Simulation summary

With r2SCAN meta-GGA, we obtain for Mn7SiO12 [I41/acd] a Mn spin moment of 4.09 μB.

With GGA-PBEsol, we obtain for Mn15Si26 [I-42d] a Mn spin moment of 0.00 μB.

With HSEsol, we obtain for hexagonal AsMn a Mn spin moment of 4.11 μB and an As spin moment of 0.23 μB. Experimentally, it has an ordered moment of 2.7 μB (NiAs type, powder, for Mn, 293 K, magnetic form factor extrapolated to zero scattering vector, neutron diffraction) and an ordered moment of 0.23 μB (NiAs type, for As, antiparallel to Mn moment, ferromagnetic state, neutron diffraction).

With vdW-DF3-opt2, we obtain for hexagonal GaMnPt [P63/mmc] a Mn spin moment of 3.49 μB.